Computed values

Formula  Space group  System  Method  Remark  Work function φ [eV]
Mg2LaPt2(100) surface  I4/mmm, tetragonal  8.1 Å thick  r2SCAN  -  3.47
FeRh2Pt(100) surface  I-4m2, tetragonal  5.7 Å thick  vdW-DF-C09  -  4.95
Ga  -  (010) film, around 12 Å in thickness  vdW-DF-cx  -  4.20
Zr3AuC(110) surface  Cmcm, orthorhombic  6.5 Å thick  HSE06  -  3.12
V2AlC  R3m  (11-20) surface, 7.2 Å film  HSE06  -  3.59
Sc3Rh2In3(10-10) surface  P-62m, hexagonal  19.2 Å thick  HISS  -  3.50
Ag5Se4(001) surface  I4/m, tetragonal  8.6 Å thick  r2SCAN  -  5.46
Sc4Au3In(11-20) surface  R-3m, rhombohedral  12.0 Å thick  SOGGA  -  3.77
LaYAgZn(110) surface  P4mm, tetragonal  5.1 Å thick  EV93  -  2.56
Mg4Ir2GeSi  P-6m2  (11-20) surface, 10.5 Å film  HSE06  -  4.34
Ti6Ta2Mo(11-20) surface  P-3, trigonal  7.8 Å thick  r²SCAN+SOC  -  3.62
BaSrPtSi(11-20) surface  R3m, rhombohedral  8.5 Å thick  HSE06  -  2.52
Sb6STe8  -  neutral Sb vacancy (site 3 of 3) in a sheet, 30-atom cell  HSE06  doubtful  5.55
Co4Ga3Al  P4/mmm  (110) surface, 4.0 Å film  PBEsol+SOC  -  4.78
Pt3Ag2  R-3m  (10-11) surface, 9.6 Å film  r²SCAN+SOC  -  4.97
MgPdAuZn(110) surface  F-43m, cubic  8.8 Å thick  r2SCAN  -  4.35